First-principles data

r2SCAN ΔSCF on r2SCAN+rVV10 geometries run on (2×2)-O_hcp/Ru(0001) at θ_O = 0.25, C atom (in C13H17HfO; bonded to 3 H and O) of reacted Hf(MeCp)2Me(OMe) (split into C13H17HfO (on O) and CH3 (on Ru)), coverage 0.57 per nm² (remark: not checked against measurements; other products may be lower) finished: core-level C 1s binding-energy shift (relative to C bonded to 3 H and O in gaseous Hf(MeCp)2Me(OMe), after adding the adsorbate-free surface's work function) = -0.52 eV, initial-state part of the C 1s shift (relative to C bonded to 3 H and O in gaseous Hf(MeCp)2Me(OMe), after adding the adsorbate-free surface's work function) = 1.17 eV, final-state (screening) part of the C 1s shift (relative to C bonded to 3 H and O in gaseous Hf(MeCp)2Me(OMe), after adding the adsorbate-free surface's work function) = -1.69 eV